First-principles data

crystal & case & functional & remark & only stable charge state within the gap of amorphous InGaZnO4 [e] \\
\hline
defect complex of an oxygen vacancy and an added chlorine atom near the a-SiO2/a-InGaZnO4 heterointerface & 0.7 Å into the amorphous InGaZnO4 from interface 2 & DFT (r2SCAN) & one site in one model; shallow levels aren't counted & 1 \\